With DFT-r2SCAN, we obtain for a Zn atom (with a share of the trapped electrons; neighbours O at 2.08, 2.15, 2.22 and 2.23 Å; nearest metal In at 2.56 Å; 4.61 Å from the defect) at interstitial H (charge -1; as a hydroxyl; nearest metals Ga at 2.3 Å, In at 2.4 Å, Ga at 2.4 Å, Ga at 2.6 Å and In at 3.0 Å) in amorphous InGaZnO4 (remark: a learned potential made the glass; metals trap two of the electrons, and in HSE06 such forms are almost never as stable as charge +1; includes a lasting rearrangement of the glass) a defect-induced increase in the s-electron population of the atom's sphere of 0.07.